| Compound | System | Functional | Remark | Grafting density that minimizes the energy per molecule (candidates 2.53 and 3.79) [molecules/nm²] |
|---|---|---|---|---|
| adsorbate-free monoclinic HfO2(001) surface | ordered monolayer of the thiol C11H24S (R-SH → RS* + H*, R = undecyl, H* on a surface anion) | rev-vdW-DF2 | this kind of calculation missed its lab check; at one density or more, includes a rearrangement of the surface | 3.79 |